First-principles data

Compound & Space group & Method & Result \\
\hline
Ba-Mg-Ag-Ga compound BaMg2AgGa & I4mm, #107 & r²SCAN & magnitude of C_Q(Mg) 5.64 MHz; highest ν_NQR(Mg) 1.63 MHz; electric field gradient (EFG) V_zz at silver nuclei -6.31 ×10²¹ V/m²; quadrupole asymmetry parameter for silver 0.00; electric field gradient (EFG) V_zz at gallium nuclei 4.38 ×10²¹ V/m²; quadrupole asymmetry parameter for gallium 0.00 \\
Mn-Pd-Cu compound Mn2Pd3Cu2 & C2/m, #12 & r²SCAN & magnitude of C_Q(Cu) 4.20 MHz; highest ν_NQR(Cu) 2.39 MHz \\
Cs2MoBr5Cl & Fmm2 & r2SCAN+U+rVV10 & magnitude of C_Q(Mo) 7.43 MHz; highest ν_NQR(Mo) 2.22 MHz; electric field gradient (EFG) V_zz at chlorine nuclei 11.1 ×10²¹ V/m²; quadrupole asymmetry parameter for chlorine 0.60; magnitude of C_Q(Cl) 21.9 MHz; highest ν_NQR(Cl) 11.6 MHz \\
Sc-Ru-Ga compound Sc2RuGa3 & R-3m, #166 & r²SCAN & magnitude of C_Q(Ru) 41.9 MHz; highest ν_NQR(Ru) 12.6 MHz; electric field gradient (EFG) V_zz at gallium nuclei -8.27 ×10²¹ V/m²; quadrupole asymmetry parameter for gallium 0.23; magnitude of C_Q(Ga) 34.2 MHz; highest ν_NQR(Ga) 17.3 MHz \\
Cr2Ni6Ru & C2/m & r²SCAN & magnitude of C_Q(Ru) 56.6 MHz; highest ν_NQR(Ru) 16.6 MHz \\
C17H10F6N2NiOS2 & P-1, #2 & r2SCAN+rVV10 & magnitude of C_Q(O) 10.9 MHz; highest ν_NQR(O) 3.27 MHz \\
Fe-Co-Al compound Fe14CoAl & Cmmm, #65 & r²SCAN & magnitude of C_Q(Al) 2.05 MHz; highest ν_NQR(Al) 0.580 MHz \\
ordered Sr0.5Ca0.5Au2 & Immm, #71 & r²SCAN & magnitude of C_Q(Ca) 1.53 MHz; highest ν_NQR(Ca) 0.322 MHz \\
Mg-In-Ga compound MgIn2Ga3 & C2/c, #15 & r²SCAN & magnitude of C_Q(In) 69.5 MHz; highest ν_NQR(In) 11.3 MHz \\
Ba2SrRhO6 (barium strontium rhodium oxide) & C2/m, #12 & r²SCAN & magnitude of C_Q(Sr) 14.8 MHz; highest ν_NQR(Sr) 2.40 MHz; electric field gradient (EFG) V_zz at rhodium nuclei -0.53 ×10²¹ V/m²; quadrupole asymmetry parameter for rhodium 0.69 \\
Ba-Pd-In compound Ba2Pd5In4 & Fmmm, #69 & r²SCAN & magnitude of C_Q(In) 251 MHz; highest ν_NQR(In) 41.3 MHz \\
In-Ga-Bi compound In5GaBi & P4/mmm, #123 & r²SCAN & magnitude of C_Q(Bi) 15.6 MHz; highest ν_NQR(Bi) 2.59 MHz \\